First-principles data

Crystal & System & Functional & Remark & Result \\
\hline
a-InGaZnO (In:Ga:Zn = 3:1:1) & O atom (bonded to 3 In and 1 Zn at 1.97 to 2.34 Å), defect-free, quenched sample 6 & DFT (r2SCAN) & such values missed their lab check; a learned potential made the glass & quadrupole coupling C_Q of ¹⁷O -1.39 MHz; field-gradient asymmetry η 0.79 \\
non-crystalline In-Ga oxide of metal composition In:Ga = 1:1 & O atom (bonded to 2 In and 2 Ga; 3.05 Å from the defect) at an O vacancy (charge 0; the missing O was bonded to 3 Ga; nearest metals Ga at 1.5 Å, Ga at 1.6 Å, Ga at 2.4 Å, In at 3.4 Å and Ga at 3.4 Å) & DFT (r2SCAN) & such values missed their lab check; a learned potential made the glass & quadrupole coupling C_Q of ¹⁷O 2.99 MHz; field-gradient asymmetry η 0.44 \\
amorphous In-Ga oxide (In:Ga = 3:1) & O atom (bonded to 4 In at 2.08 to 2.48 Å), defect-free, quenched sample 5 & DFT (r2SCAN) & such values missed their lab check; a learned potential made the glass & quadrupole coupling C_Q of ¹⁷O 3.20 MHz; field-gradient asymmetry η 0.81 \\
amorphous In-Ga oxide (In:Ga = 1:5) & O atom (bonded to 3 Ga; 3.76 Å from the defect) at an O vacancy (charge +2; the missing O was bonded to 3 Ga; nearest metals Ga at 1.8 Å, Ga at 2.3 Å, Ga at 2.4 Å, Ga at 2.5 Å and In at 3.5 Å) & DFT (r2SCAN) & such values missed their lab check; a learned potential made the glass & quadrupole coupling C_Q of ¹⁷O 5.28 MHz; field-gradient asymmetry η 0.60 \\
amorphous In-Zn oxide (In:Zn = 5:1) & O atom (bonded to 4 In; 3.44 Å from the defect) at interstitial H (charge -1; as a hydroxyl; nearest metals Zn at 2.5 Å, In at 2.6 Å, In at 2.9 Å, In at 2.9 Å and In at 3.0 Å) & DFT (r2SCAN) & such values missed their lab check; a learned potential made the glass; it may ionize in a larger cell; metals trap two of the electrons, and in HSE06 such forms are almost never as stable as charge +1 & quadrupole coupling C_Q of ¹⁷O -2.83 MHz; field-gradient asymmetry η 0.09 \\
non-crystalline In-Zn oxide of metal composition In:Zn = 1:1 & O atom (bonded to 2 In and 1 Zn; to 3 In and 1 Zn without the defect; 3.30 Å from the defect) at an O vacancy (charge 0; the missing O was bonded to 1 In and 3 Zn; nearest metals In at 1.5 Å, Zn at 1.9 Å, Zn at 2.2 Å, Zn at 2.9 Å and Zn at 3.3 Å) & LAK on r²SCAN geometries & such values missed their lab check; a learned potential made the glass; the sign means little, as η is near 1 & quadrupole coupling C_Q of ¹⁷O -2.90 MHz \\
non-crystalline In-Ga oxide of metal composition In:Ga = 1:2 & O atom (bonded to 1 In and 2 Ga; 2.66 Å from the defect) at an O vacancy holding one H (charge +1; as H on metal; the missing O was bonded to 1 In and 2 Ga; nearest metals Ga at 1.8 Å, Ga at 1.9 Å, In at 2.1 Å, Ga at 3.0 Å and Ga at 3.3 Å) & LAK on r²SCAN geometries & such values missed their lab check; a learned potential made the glass & quadrupole coupling C_Q of ¹⁷O 5.29 MHz \\
a-InGaZnO (In:Ga:Zn = 3:2:1) & O atom (bonded to 2 In and 2 Ga; 3.71 Å from the defect) at an O vacancy holding one H (charge +1; as H on metal; the missing O was bonded to 1 In, 1 Ga and 1 Zn; nearest metals Ga at 1.7 Å, In at 2.0 Å, Zn at 3.2 Å, Ga at 3.2 Å and In at 3.7 Å) & LAK on r²SCAN geometries & such values missed their lab check; a learned potential made the glass; includes a lasting rearrangement of the glass; the sign means little, as η is near 1 & quadrupole coupling C_Q of ¹⁷O 2.17 MHz \\
non-crystalline In-Zn oxide of metal composition In:Zn = 1:5 & O atom (bonded to 4 Zn; 2.90 Å from the defect) at interstitial H (charge -1; as H on metal; nearest metals Zn at 1.6 Å, Zn at 1.9 Å, Zn at 2.1 Å, Zn at 3.0 Å and Zn at 3.1 Å) & DFT (r2SCAN) & such values missed their lab check; a learned potential made the glass; usually not the lowest form at this charge & quadrupole coupling C_Q of ¹⁷O -1.87 MHz; field-gradient asymmetry η 0.48 \\
non-crystalline In-Zn oxide of metal composition In:Zn = 1:2 & O atom (bonded to 3 In and 1 Zn; 3.76 Å from the defect) at interstitial H (charge +1; as a hydroxyl; nearest metals Zn at 2.3 Å, Zn at 2.4 Å, In at 2.5 Å, Zn at 2.5 Å and Zn at 2.6 Å) & HSE06 on r²SCAN geometries & such values missed their lab check; a learned potential made the glass & quadrupole coupling C_Q of ¹⁷O 2.94 MHz \\
amorphous Ga2O3 (a-Ga2O3) & O atom (bonded to 3 Ga; to 4 Ga without the defect; 3.96 Å from the defect) at an O vacancy with one H 2.5 Å away (charge -1; as H on metal; the missing O was bonded to 3 Ga; the metals nearest to the vacant site are Ga at 1.1 Å, Ga at 1.6 Å, Ga at 2.5 Å, Ga at 3.1 Å and Ga at 3.4 Å) & HSE06 on r²SCAN geometries & such values missed their lab check; a learned potential made the glass; metals trap two of the electrons & quadrupole coupling C_Q of ¹⁷O 3.51 MHz \\
amorphous Ga-Zn oxide (Ga:Zn = 1:1) & O atom (bonded to 2 Ga and 2 Zn; to 2 Ga and 1 Zn without the defect; 3.21 Å from the defect) at interstitial H (charge -1; as a hydroxyl; nearest metals Ga at 2.5 Å, Zn at 2.6 Å, Zn at 2.7 Å, Ga at 2.7 Å and Ga at 3.6 Å) & DFT (r2SCAN) & such values missed their lab check; a learned potential made the glass; metals trap two of the electrons; includes a lasting rearrangement of the glass & quadrupole coupling C_Q of ¹⁷O 2.53 MHz; field-gradient asymmetry η 0.52 \\
non-crystalline In-Zn oxide of metal composition In:Zn = 2:1 & O atom (of a hydroxyl; neighbours Zn at 1.98 Å (which has 5 O), Zn at 2.19 Å (5 O), In at 2.28 Å (4 O); H at 0.976 Å; 0.98 Å from the defect) at interstitial H (charge -1; as a hydroxyl; nearest metals Zn at 2.5 Å, Zn at 2.7 Å, In at 2.7 Å, In at 3.0 Å and In at 3.0 Å) & LAK on r²SCAN geometries & such values missed their lab check; a learned potential made the glass; the structure isn't a minimum in HSE06; it may ionize in a larger cell; metals trap two of the electrons, and in HSE06 such forms are almost never as stable as charge +1; includes a lasting rearrangement of the glass & quadrupole coupling C_Q of ¹⁷O -5.98 MHz; field-gradient asymmetry η 0.17 \\
a-InGaZnO (In:Ga:Zn = 2:3:1) & O atom (bonded to 3 In; to 4 In without the defect; 2.56 Å from the defect) at an O vacancy holding two H (charge 0; as two H on metals; the missing O was bonded to 1 In and 2 Ga; nearest metals In at 1.9 Å, Ga at 2.0 Å, Ga at 2.5 Å, Ga at 3.2 Å and Ga at 3.6 Å) & HSE06 on r²SCAN geometries & such values missed their lab check; a learned potential made the glass; includes a lasting rearrangement of the glass & quadrupole coupling C_Q of ¹⁷O 2.88 MHz \\
amorphous Ga-Zn oxide (Ga:Zn = 5:1) & O atom (bonded to 3 Ga; 3.87 Å from the defect) at an O vacancy with one H 4.0 Å away (charge +1; as H on metal; the missing O was bonded to 3 Ga; the metals nearest to the vacant site are Ga at 1.7 Å, Ga at 2.1 Å, Ga at 2.4 Å, Ga at 3.0 Å and Ga at 3.4 Å) & DFT (r2SCAN) & such values missed their lab check; a learned potential made the glass; includes a lasting rearrangement of the glass & quadrupole coupling C_Q of ¹⁷O 4.85 MHz; field-gradient asymmetry η 0.59 \\
a-InGaZnO (In:Ga:Zn = 10:1:1) & O atom (bonded to 3 In; 2.62 Å from the defect) at an O vacancy (charge +2; the missing O was bonded to 2 In and 1 Zn; nearest metals Zn at 2.2 Å, In at 2.3 Å, In at 2.9 Å, Ga at 3.0 Å and In at 3.6 Å) & DFT (r2SCAN) & such values missed their lab check; a learned potential made the glass & quadrupole coupling C_Q of ¹⁷O -4.83 MHz; field-gradient asymmetry η 0.72 \\